Simulation summary

HI* dissociation into H* and I* on O-covered Ru(0001) (11.8 O atoms nm⁻²), lateral cell area: 1.02 nm²
functional: rev-vdW-DF2
remark: not checked against measurements
energy of reaction with all species adsorbed separately: -0.77 eV

CCNH(ads) → CCN(ads) + H(ads) on the Pt(111) surface
functional: rev-vdW-DF2
remark: not checked against measurements
energy of reaction with all species adsorbed separately: 0.00 eV

Ti5Si3 (P63/mcm), Cl trapped at a vacancy of Ti, the lowest of the inequivalent Ti sites, Cl next to 5 Ti
functional: PBEsol on rescaled r2SCAN geometries
remark: not checked against measurements; includes the vacancy's move to another kind of site; a site further from the vacancy may bind it more
binding energy of interstitial chlorine to the vacancy excluding ZPE (positive for attraction): -0.04 eV
E<sub>b</sub>(Cl–vacancy) for interstitial Cl (positive = bound, incl. r²SCAN ZPE): -0.04 eV

zinc blende GaAs, Be<sub>Ga</sub>-Se<sub>As</sub> associate, q = 0, C3v
functional: HSE06 at r2SCAN's lattice
mean Be–As distance over 3 neighbors of the defect Be atom in a 64-site cell with one k-point: 2.275 Å

H–Ge(100)(2×1) with one Ge–H bond per dimer atom, O atom (in Cl2MoO2; bonded to Mo, and to Ge of the surface) of reacted MoO2Cl2 (inserted into a surface Ge-Ge bond), θ = 0.78 nm⁻²
functional: r2SCAN ΔSCF on r2SCAN+rVV10 geometries
remark: not checked against measurements; other products may be lower
O 1s CLS in the initial-state approximation, relative to O bonded to Mo in isolated MoO<sub>2</sub>Cl<sub>2</sub> molecules: -0.53 eV

argutite (GeO<sub>2</sub>), Cu<sub>Ge</sub>, charge 0, spin 3/2, about Cs symmetry, nucleus: O with 2 Ge at 1.97 to 2.02 Å and 1 Cu at 1.98 Å, 1.98 Å from the atom with the most spin
functional: r2SCAN on HSE06 geometries
remark: in a test radical the isotropic part was over 25% off the all-electron value
¹⁷O isotropic hyperfine coupling constant: -35.4 MHz
anisotropic ¹⁷O hyperfine coupling constant b (A∥ = a + 2b): -18.4 MHz

A-type La<sub>2</sub>O<sub>3</sub>, Bi<sub>La</sub>, charge +1, spin 1/2, about C3v symmetry, nucleus: Bi with 4 O at 2.13 to 2.14 Å, part of the defect, 2.13 Å from the atom with the most spin
functional: hybrid DFT (HSE06)
remark: this charge is never the stable one
net spin within the atom's Voronoi cell: 0.193 electrons
net s-electron spin within the atom's projector augmented-wave sphere: 0.149 electrons
p-orbital spin population in the atom's PAW sphere: 0.004 electrons
d-projected spin magnetization within the atom's PAW sphere: 0.006 electrons

one Nb atom on free-standing monolayer 1H-MoTe2 with one Mo vacancy, at the transition state for passing through
functional: r2SCAN+rVV10
out-of-plane distance from the centre plane of the sheet: 2.14 Å
Bader charge on the Nb atom: 0.99 e
atomic moment of niobium by Hirshfeld analysis: 1.93 Bohr magnetons
total magnetic moment: 3 Bohr magnetons
minimum Nb–Te distance: 2.61 Å
energy cost of deforming the sheet: 1.52 eV

hydroxylated anatase TiO<sub>2</sub>(001) surface with a terminal OH density of 4.7 nm⁻², reaction O-Ti(NMe2)3* + O3 → O-Ti(NMe2)2(NMeCH2-OOOH)* (oxidant's insertion; following O-H* + Ti(NMe2)4 → O-Ti(NMe2)3* + HNMe2; the grafted Ti is bonded to one O of the surface), lateral cell area of 1.28 nm²
functional: RPBE//r2SCAN+rVV10
remark: not checked against measurements; one determinant describes ozone poorly; the starting surface has a lower form
transition state energy with respect to the isolated reactants: 0.13 eV
ΔE‡_rev: 1.27 eV

clean Si(001)-2×1, band of the symmetric Si-Cl stretch of Cl bonded to Si (mixed with the Ge-Si stretch of Si bonded to three Cl and Ge; one mode per cell) at the reacting site after the step SiHCl3(g) → SiCl3* + H* (at the two atoms of one dimer (bare Ge and bare Ge)), 2.4 nm² cell
functional: rev-vdW-DF2
remark: not checked against measurements; the product may have lower forms
per-cell infrared absorption intensity for light polarized normal to the surface: 26 km/mol

InAs (F-43m), under equibiaxial tensile strain in the (100) plane, relaxed along the normal
functional: DFT (r2SCAN)
average in-plane true stress at 22% biaxial strain: -1.99 GPa

Hf<sub>0.5</sub>Zr<sub>0.5</sub>O<sub>2</sub>:Be (3.12 cat%) in the monoclinic P21/c phase with compensating V_O on 1.56% of sites, ε<sub>xx</sub> = ε<sub>yy</sub> = 0% referred to the polar phase's (111) plane, this phase's own lowest-energy orientation, one SQS realization, Zr<sub>16</sub>Hf<sub>15</sub>BeO<sub>63</sub>
functional: HSE06 on r2SCAN+rVV10 geometries
remark: not checked against measurements; the monoclinic phase is strongly distorted
energy of the highest filled state with respect to the polar Pca2_1 film's, with the anions as the alignment reference: -0.08 eV
anion-aligned conduction band edge, with the polar Pca21 film's conduction band edge as zero: 0.07 eV

wurtzite-type GaN with zinc substituted on 12.5% and germanium on 12.5% of the cation sites, fully relaxed, single Ga<sub>36</sub>Zn<sub>6</sub>Ge<sub>6</sub>N<sub>48</sub> SQS
functional: hybrid DFT (HSE06)
remark: not checked against measurements
lattice parameter a: 3.189 Å
cell length c: 5.187 Å

Co diffusion along the coincidence interface of Cu(111) with C-terminated 3C-SiC(-1-1-1), matched at 13:9 surface cells, rotated by 13.9°, SiC strained by -1.4% and -1.4%
functional: RPBE
remark: the same calculation in r2SCAN missed its lab check; an idealized interface
segregation energy relative to the most stable site in bulk Cu (negative = favourable): -0.16 eV

t-Hf<sub>0.5</sub>Zr<sub>0.5</sub>O<sub>2</sub> (112) slab in vacuum (P42/nmc, 8 cation layers), hkl for a 3.6 × 3.6 × 5.2 Å cell, Hf/Zr planes alternating, 1 × (O → 2 Cl) per face per 37 Å²
functional: r2SCAN+rVV10
remark: not checked against measurements; it may have no barrier to the lower form; only metastable
mean metal–ligand bond distance ⟨d⟩ in metal layer 7 numbered from the termination with the higher vacuum level: 2.116 Å
mean metal–ligand bond distance ⟨d⟩ in metal layer 8 numbered from the termination with the higher vacuum level: 2.170 Å

amorphous Al<sub>2</sub>O<sub>3</sub> with a surface OH density of 7.2 nm⁻², C atom (in C2H6Al; bonded to 3 H and Al; one of 2 alike) of the adsorbed product of the step O-H* + AlMe3 → O-AlMe2* + CH4, θ = 0.90 nm⁻²
functional: PBEsol ΔSCF on r2SCAN+rVV10 geometries
remark: not checked against measurements; one small patch, and a learned potential made the glass; the surface is metastable, as it has a lower form; the product may have lower forms
ΔBE(C 1s) vs. C bonded to 3 H and Al in AlMe3(g): -0.86 eV

amorphous phase of In-Ga-Zn-O with 1:3:6 cation stoichiometry, Ga atom (bonded to 4 O; 3.78 Å from the defect) at an O vacancy with one H 2.9 Å away (charge -1; as H on metal; the missing O was bonded to 1 Ga and 2 Zn; the metals nearest to the vacant site are Ga at 1.5 Å, Zn at 1.7 Å, Zn at 1.8 Å, Zn at 2.7 Å and Ga at 3.3 Å)
functional: DFT (r2SCAN)
remark: not checked against measurements; a learned potential made the glass; metals trap two of the electrons, and in HSE06 such forms are almost never as stable as charge +1; without the cell's charged background, about 0.2 eV higher per unit of positive charge; with the core hole its sign may differ
initial-state Ga 1s core-level shift (CLS) from the mean Ga binding energy in the defect-free film: -0.46 eV
initial-state Ga 1s core-level binding energy shift relative to the same atom in the defect-free structure: 0.00 eV

amorphous phase of In-Ga-Zn-O with 5:1:3 cation stoichiometry, Zn atom (bonded to 4 O; 3.16 Å from the defect) at an O vacancy with one H 3.0 Å away (charge -1; as H on metal; the missing O was bonded to 1 Ga and 2 Zn; the metals nearest to the vacant site are Ga at 1.6 Å, Zn at 1.7 Å, Zn at 2.0 Å, Zn at 3.0 Å and Zn at 3.2 Å)
functional: HSE06 on r2SCAN geometries
remark: such values missed their lab check; a learned potential made the glass; it may ionize in a larger cell; metals trap two of the electrons, and in HSE06 such forms are almost never as stable as charge +1
zinc-67 quadrupolar coupling C_Q: 26.9 MHz

CHOH on Me-amd-precovered Ir(111) (2.5 Me-amd/nm²), 1.61 nm² cell, Me-amd: N,N'-dimethylacetamidinate
functional: r2SCAN+rVV10//rev-vdW-DF2
remark: the same calculation in rev-vdW-DF2 missed its lab check on clean surfaces
energy of formation from CH<sub>4</sub>(g), H<sub>2</sub>O(g) and H<sub>2</sub>(g): 1.24 eV

Au segregant at the Ti-terminated Ru(0001)/TiN(111) coincidence interface, one solute per 1.01 nm² of interface, lattice-matched at 16:13 surface cells with a 13.9° twist, mismatch strain of 0.3% and 0.3% taken up by TiN
functional: DFT (r2SCAN)
remark: this method missed its lab check; an idealized interface, with no sites tried inside the TiN; the conductor would break within itself first
Rice-Wang change in cleavage work per impurity atom (negative when embrittling), impurity left on the TiN side of the cleaved interface: -1.28 eV
change in Griffith work of interfacial separation due to the solute, per unit area, solute on the TiN free surface after cleavage: -0.20 J m-2

amorphous phase of In-Ga-Zn-O with 1:4:1 cation stoichiometry, O atom (bonded to 3 Ga; 2.66 Å from the defect) at interstitial H (charge -1; as a hydroxyl; nearest metals Ga at 2.4 Å, Zn at 2.4 Å, Ga at 2.5 Å, Ga at 2.5 Å and In at 2.8 Å)
functional: DFT (r2SCAN)
remark: not checked against measurements; a learned potential made the glass; metals trap two of the electrons, and in HSE06 such forms are almost never as stable as charge +1; without the cell's charged background, about 0.2 eV higher per unit of positive charge; with the core hole its sign may differ
initial-state O 1s core-level shift (CLS) from the mean O binding energy in the defect-free film: 0.26 eV
initial-state O 1s core-level binding energy shift relative to the same atom in the defect-free structure: -0.12 eV

TiTaN<sub>2</sub> (I4<sub>1</sub>/amd), Fe<sub>Ti</sub>, atomically ordered alloy
functional: DFT (r2SCAN)
remark: not checked against measurements
defect formation energy of dissolved Fe, chemical potentials fixed by bulk Fe and bulk Ti: 3.12 eV

bare Cu(100) slab, C atom (in C6H18N3Ti; bonded to 3 H and N; one of 6 alike) of the adsorbed product of the step Ti(NMe2)4 → Ti(NMe2)3* + NMe2*, θ = 0.99 nm⁻²
functional: r2SCAN+rVV10
remark: the product may have lower forms
d<sub>min</sub>(C–H): 1.09 Å
longest C–H bond length: 1.10 Å
length of the C–N bond: 1.45 Å
height above the topmost non-hydrogen atom of the adsorbate-free surface: 4.5 Å

amorphous phase of In-Ga-Zn-O with 10:1:1 cation stoichiometry, In atom (bonded to 5 O at 2.01 to 2.31 Å), quenched, defect-free, sample ID 5
functional: LAK on r2SCAN geometries
remark: such values missed their lab check, which had only other elements; a learned potential made the glass
¹¹⁵In NMR quadrupolar coupling parameter C_Q: -324 MHz

gas-phase dissociative ionization e⁻ + MgCl(NEtMe) → MgCl⁺ + NEtMe + 2 e⁻
functional: r2SCAN-D4//ωB97X-D3(BJ)
remark: not checked against measurements
minimum energy thermochemically required for the reaction at 0 K: 10.45 eV

monoclinic ZrO<sub>2</sub>, Hf<sub>Zr</sub>-Si<sub>Zr</sub> associate, charge -1, spin 1/2, about C1 symmetry, nucleus: O with 3 Zr at 2.08 to 2.14 Å, 2.84 Å from the atom with the most spin
functional: hybrid DFT (HSE06)
¹⁷O isotropic hyperfine coupling constant: -38.8 MHz
anisotropic ¹⁷O hyperfine coupling constant b (A∥ = a + 2b): -3.80 MHz
¹⁷O C<sub>Q</sub>: 0.88 MHz
quadrupolar asymmetry parameter η<sub>Q</sub>: 0.52
net spin within the atom's Voronoi cell: 0.046 electrons
net s-electron spin within the atom's projector augmented-wave sphere: 0.004 electrons

amorphous In-Zn mixed oxide with a molar In-to-Zn ratio of 1:1, O atom (bonded to 1 In and 3 Zn; to 1 In and 2 Zn without the defect; 3.88 Å from the defect) at interstitial H (charge -1; as a hydroxyl; nearest metals Zn at 2.3 Å, In at 2.5 Å, Zn at 2.5 Å, Zn at 2.7 Å and In at 3.0 Å)
functional: HSE06 on r2SCAN geometries
remark: such values missed their lab check; a learned potential made the glass; it may ionize in a larger cell; metals trap two of the electrons, and in HSE06 such forms are almost never as stable as charge +1; includes a lasting rearrangement of the glass
¹⁷O quadrupolar coupling constant C_Q: -3.90 MHz

F diffusion along the Σ3 (111)[1-10] symmetric tilt grain boundary in fcc Al
functional: RPBE
remark: the same calculation in r2SCAN missed its lab check
energy difference between substitutional F and the most stable state of F there: 0.01 eV
energy of the F–vacancy pair on the Al lattice sites above the F ground-state configuration there: 0.00 eV
relative energy of interstitial F, referenced to the most stable F state there: 0.33 eV

wurtzite AlN (P63mc), Ga on Al's site next to Ti on Al's site, charge 0, spin 1/2, about C1 symmetry, nucleus: Al with 4 N at 1.88 to 1.90 Å, 3.0 Å from the atom with the most spin
functional: r2SCAN on HSE06 geometries
remark: the isotropic part lacks core polarization
isotropic hyperfine parameter a for ²⁷Al: 11.7 MHz
b(²⁷Al) = (A<sub>∥</sub> − A<sub>iso</sub>)/2: 0.57 MHz

monoclinic HfO2 (P21/c), Ca on Hf's site next to N on O's site, charge +2, spin 1/2, on the O site with 3 Hf at a mean 2.08 Å, about C1 symmetry, nucleus: O with 1 N at 1.36 Å, 2 Hf at 2.12 to 2.40 Å and 1 Ca at 2.29 Å, 1.36 Å from the atom with the most spin
functional: DD-PBE0 on HSE06 geometries
¹⁷O isotropic hyperfine coupling constant: -12.8 MHz
anisotropic ¹⁷O hyperfine coupling constant b (A∥ = a + 2b): -22.8 MHz
¹⁷O C<sub>Q</sub>: -11.1 MHz
net spin within the atom's Voronoi cell: 0.121 electrons

amorphous Ga<sub>2</sub>O<sub>3</sub> (a-Ga<sub>2</sub>O<sub>3</sub>), O atom (bonded to 3 Ga; 3.63 Å from the defect) at an O vacancy holding one H (charge +1; as H on metal; the missing O was bonded to 3 Ga; nearest metals Ga at 1.9 Å, Ga at 2.1 Å, Ga at 2.1 Å, Ga at 3.0 Å and Ga at 3.2 Å)
functional: DFT (r2SCAN)
remark: not checked against measurements; a learned potential made the glass; without the cell's charged background, about 0.2 eV higher per unit of positive charge; with the core hole its sign may differ
initial-state O 1s core-level shift (CLS) from the mean O binding energy in the defect-free film: -0.77 eV
initial-state O 1s core-level binding energy shift relative to the same atom in the defect-free structure: -0.04 eV

V_Si near the interface of HfO<sub>2</sub> over SiO<sub>2</sub> on Si(110), 2.7 Å into the Si from interface 4, the lower (110) face of Si against SiO2, at a site bonded to 4 Si, Fermi level at the VBM of Si, against Si
functional: hybrid DFT (HSE06)
remark: one site in one model; not checked against measurements
formation energy (q = -1): 3.87 eV
formation energy (q = -2): 4.96 eV